We ran GGA-PBEsol on BaAl2AuZn [I4mm] and found that its lowest zone-centre optic mode frequency (negative when imaginary) is 80.95 cm-1, its ab-plane electron-phonon resistivity at 300 K is 23.27 μΩ·cm, its c-axis electron-phonon resistivity at 300 K is 33.86 μΩ·cm, its e-ph coupling constant is 0.525 and its conduction-electron mean free path at 300 K is 6.048 nm.
We ran HSE06 on rhombohedral NiPtF₆ [R3̄] ((101̄0) biaxial strain, ε = +0.75%) and found that its lowest zone-centre optic mode frequency (negative when imaginary) is 130.7 cm-1.
When tetragonal MgSc₂Zr [P4/mmm] is calculated with vdW-DF3-opt2, the lowest zone-centre optic mode frequency (negative when imaginary) is 138.5 cm-1.
When KNbS3 [Amm2] is calculated with SevenNet-0 (machine-learned potential) (remark: doubtful: it relaxed to a cell whose proportions differ from the given one's by over 8%), the lowest zone-centre optic mode frequency (negative when imaginary) is 53.27 cm-1.
When MgCdZn2Se2S2 [C2] (-0.75% biaxial strain in the (001) plane) is calculated with MACE-MPA-0 (machine-learned potential), the lowest zone-centre optic mode frequency (negative when imaginary) is 62.61 cm-1.
We ran r²SCAN on Ca2MgO3 [Immm] (at 3 GPa) and found that its lowest zone-centre optic mode frequency (negative when imaginary) is 73.33 cm-1, its average high-frequency dielectric constant is 3.442 and its direction-averaged n(0) is 1.855.
When tetragonal Y₂SbO₂ [I4/mmm] is calculated with GGA-PBEsol, the lowest zone-centre optic mode frequency (negative when imaginary) is 72.05 cm-1.
When 1T-HfSe₂ (under uniaxial strain of +0.8% in the [11̄00] direction) is calculated with PET-MAD-S 1.6+D3(BJ) (machine-learned potential), the lowest zone-centre optic mode frequency (negative when imaginary) is 110.5 cm-1.
We ran r²SCAN on γ-TiAl [P4/mmm] (uniaxially strained by -3% along [001], zero transverse strain) and found that its lowest zone-centre optic mode frequency (negative when imaginary) is 298.3 cm-1.
When orthorhombic PdSi ((001) biaxial strain, ε = -3%) is calculated with PET-OMAD-S (machine-learned potential), the lowest zone-centre optic mode frequency (negative when imaginary) is 101.3 cm-1.
We ran r²SCAN on RbK4CuSb2 [R-3m] and found that its lowest zone-centre optic mode frequency (negative when imaginary) is 38.77 cm-1.
When tetragonal Mg₃PtPd₂ [P4/mmm] is calculated with MACE-MPA-0 (machine-learned potential) (remark: doubtful: it relaxed to a cell whose proportions differ from the given one's by over 8%), the lowest zone-centre optic mode frequency (negative when imaginary) is 77.72 cm-1.
When Be4HgS5 [R3m] is calculated with PET-MAD-S 1.6 (machine-learned potential), the lowest zone-centre optic mode frequency (negative when imaginary) is 35.10 cm-1.
We ran r²SCAN on tetragonal NiCu₄ [I4/m] ((001) biaxial strain, ε = +2.4%) and found that its lowest zone-centre optic mode frequency (negative when imaginary) is 162.4 cm-1.
When tetragonal HfO₂ [P4₂/nmc] (strained +3.6% in shear between [001] and [110]) is calculated with r²SCAN, the lowest zone-centre optic mode frequency (negative when imaginary) is 70.93 cm-1.
When Pt2Mo-type VNi2 [Immm] (-1.6% biaxial strain in the (001) plane) is calculated with PET-OMAD-S (machine-learned potential), the lowest zone-centre optic mode frequency (negative when imaginary) is 199.1 cm-1.